Simulation summary

Crystal	Case	Method	Hirshfeld charge q(Fe) [e]	Hirshfeld charge on the 2,3-dimethylbutadiene ligand [e]	Lowest Hirshfeld charge on any carbonyl ligand [e]	Most positive Hirshfeld fragment charge of any coordinated CO [e]
gaseous Fe(dmbd)(CO)3	name: tricarbonyl(2,3-dimethylbutadiene)iron	ωB97X-D3(BJ)	0.00	0.00	-0.01	0.00